First-principles data

[r2SCAN+rVV10] O on B's site beside O on N's site in free-standing monolayer h-BN (remark: the same atoms are lower as another defect; depends on the cell's size; a lower bound, as the guest's own compounds aren't counted; not checked against measurements): energy of formation when neutral, boron-rich, taking oxygen from O2 gas = 0.58 eV, energy of formation when neutral, nitrogen-rich, taking oxygen from O2 gas = 0.58 eV
[HSE06] In_S in free-standing monolayer 1T-SnS2 (remark: the same atoms are lower as another defect; not checked against measurements): ΔHf for q = 0 with solid In and α-S as reservoirs = 2.10 eV
[r2SCAN+rVV10] Li adatom on freestanding monolayer 1T-HfS2 (remark: depends on the cell's size; not checked against measurements): ΔHf(q = 0) vs bcc Li = -1.24 eV
[r2SCAN+rVV10] Ti on W's site in free-standing monolayer WSe2 (2H) under 2% biaxial compression (remark: not checked against measurements): defect formation energy in the neutral charge state, with chemical potentials set by hcp Ti and bcc W = -0.68 eV
[rev-vdW-DF2] Al_W-V_S defect pair in a free-standing 2H-WS2 monolayer (remark: a lower bound, as the guest's own compounds aren't counted; not checked against measurements): energy of formation when neutral, tungsten-rich, taking aluminum from its fcc crystal = 3.61 eV, energy of formation when neutral, sulfur-rich, taking aluminum from its fcc crystal = 2.37 eV
[HSE06] substitutional defect Zr_S in an unsupported 2H-MoS2 sheet one monolayer thick (remark: a lower bound, as the guest's own compounds aren't counted; not checked against measurements): formation energy E_f of the neutral defect in the Mo-rich limit, relative to hcp Zr = 0.59 eV, formation energy E_f of the neutral defect in the S-rich limit, relative to hcp Zr = 2.05 eV
[HSE06] Pb on Ga's site in free-standing monolayer GaS (remark: not checked against measurements): formation energy for q = 0, from elemental fcc Pb and solid Ga = 2.39 eV
[rev-vdW-DF2] Hf_Mo–H_ad defect pair in a free-standing trigonal-prismatic (2H) MoTe2 monolayer (remark: the same atoms are lower as another defect; a lower bound, as the guest's own compounds aren't counted; not checked against measurements): E_form (neutral, Mo-rich, Hf ref. hcp Hf, H ref. H2 gas) = -0.11 eV, E_form (neutral, Te-rich, Hf ref. hcp Hf, H ref. H2 gas) = -0.64 eV
[r2SCAN+rVV10] free-standing puckered SnS ML with Se at one S site (remark: a lower bound, as the guest's own compounds aren't counted; not checked against measurements): neutral defect formation energy under Sn-rich conditions, with μ_Se referenced to solid Se = -0.62 eV, neutral defect formation energy under S-rich conditions, with μ_Se referenced to solid Se = 0.15 eV
[r2SCAN+rVV10] F-for-S substitution in suspended single-layer penta-PdS2 (remark: not checked against measurements): E_f (q = 0) relative to F2 gas and α-S = -0.75 eV